Computed values

| formula | space group | system | method | density of states within about 0.4 eV of the Fermi level [states/eV per atom] |
|---|---|---|---|---|
| TiWPt2Si4 | #123 | Ti_Pt^0 center (next to 2 Pt, 8 Si and 4 W), 32-atom cell | r2SCAN-L | 0.555 |
| YNi2Zn | #51 | Pd_Ni center (11-fold site), 6.25% Pd | DFT-PBEsol | 0.696 |